α-cristobalite SiO2(101) with 4.9 single silanols per nm², etch step (*O)3Si(OH) + SF4(g) → (*O)3SiF + SF3(OH)(g) (SF4 replacing OH), 1.63 nm² cell by ωB97M-V//r2SCAN+rVV10 with a CCSD(T) cluster correction (remark: not checked against measurements) => adsorption energy before reaction (negative if bound) -0.45 eV, reaction energy (from the separated reactants to the separated products) -0.55 eV, reaction energy (from the separated reactants to the adsorbed products, before desorption) -0.52 eV, desorption energy of the gaseous product -0.03 eV
WC in P-6m2, free-standing 0.43 nm thick (0001) film, 3 atomic layers, both faces W-terminated, 300 K, current along [1-100] by PBEsol + non-self-consistent spin-orbit coupling on rescaled r2SCAN geometries (remark: not checked against measurements) => ballistic conductance per width (Fermi level shifted by -0.2 eV) 3.29 G₀/nm, ballistic conductance per width (Fermi level shifted by -0.1 eV) 3.16 G₀/nm, ballistic conductance per width (Fermi level shifted by +0.1 eV) 4.39 G₀/nm, ballistic conductance per width (Fermi level shifted by +0.2 eV) 5.56 G₀/nm
bare Ru(0001), reaction Ru(tmm)(CO)3 → Ru(tmm)(CO)2* + CO* (Ru(tmm)(CO)3 = tricarbonyl(trimethylenemethane)ruthenium) at a full inhibitor layer of HCOOH (bound by HCOOH → CHO2* + ½ H2; 7.6 per nm²), less one molecule per cell,, 1.57 nm² cell, gas at 10 Pa by transition-state theory on r2SCAN+rVV10 (remark: not checked against measurements; from a constrained structure, not a true saddle; the inhibitors move aside, over an unknown barrier; the top may be a constrained point on the way into the layer; with estimated vibrations) => Arrhenius activation energy of the reaction from the adsorbed state (250 °C) 0.90 eV, log10 of the prefactor of the reaction from the adsorbed state in s⁻¹ (250 °C) 12.7, log10 of the rate constant of the reaction from the adsorbed state in s⁻¹ (250 °C) 4.0, log10 of the reverse rate constant in s⁻¹ (250 °C) 7.4, log10 of the forward rate per site in s⁻¹, ignoring the reverse reaction (250 °C) -1.7
splitting of chemisorbed SiFI into adsorbed SiF and an iodine adatom on Si-terminated TaSi2(10-12) by harmonic transition-state theory on RPBE//rev-vdW-DF2 (remark: the surface itself rearranges) => log10 of the backward rate constant in s⁻¹ (300 °C, per site at unit coverages) 6.3
D022-TiGa3 by RPBE + Boltzmann transport (remark: the same calculation in r2SCAN missed its lab check) => phonon-limited resistivity at 373 K (along a) 17.2 μΩ cm, phonon-limited resistivity at 373 K (along c) 19.3 μΩ cm, phonon-limited resistivity at 373 K (averaged over directions) 17.8 μΩ cm
Si(OEt)4 adsorbed on bare Pt(111), coverage 0.94 per nm², intact by vdW-DF2 (remark: the same calculation in r2SCAN+rVV10 missed its lab check) => adsorption energy (negative if bound) -1.00 eV
AlN(10-10) slab with each top Al terminated by a single NH2 and each top N by a single H, surface N atom (bonded to 2 H and Al, and to Al of the adsorbate; donating 2 H bonds to N; level with the adsorbate-free surface's top heavy atom) beside the adsorbed product of the step N-H* + AlEt3 → N-AlEt2* + C2H6, adsorption density 1.08 nm⁻² by PBEsol ΔSCF on r2SCAN+rVV10 geometries (remark: its lab check passed, but had no case like this; the product may have lower forms) => core-level N 1s binding energy (from the vacuum level of the adsorbate-free surface, calibrated to one measured line) 402.51 eV, core-level N 1s binding-energy shift (relative to the substrate's own line) 1.57 eV
dissociation of adsorbed RuCl2(CO) into adsorbed RuCl2 and adsorbed CO on the Ru/Si-terminated (110) surface of CsCl-type RuSi by r2SCAN+rVV10//rev-vdW-DF2 (remark: this method puts whole depositions too far uphill) => reaction energy (each species adsorbed separately) -0.16 eV